formula  space group  system  functional  remark  distance between the Ga-O neighbours that the load stretches most (at 14% biaxial strain) [Å]  distance between the Ga-O neighbours that the load stretches most (at 16% biaxial strain) [Å]
gallium sesquioxide (Ga2O3)  C2/m, no. 12  β-Ga2O3-type structure, b < c < a, β = 104°, equibiaxial tensile strain in the (010) plane, relaxed along the plane normal  r2SCAN  past the first instability in r2SCAN  3.105  3.267